DFT results

When TiN on 2.1 nm HfO2 and 0.5 nm SiO2, oxygen plane with 1 N, contact plane with 4 Hf, second plane with 2 vacant is calculated with PBEsol interface line-up with HSE06 oxide band edges, the effective work function (EWF) is 4.00 eV.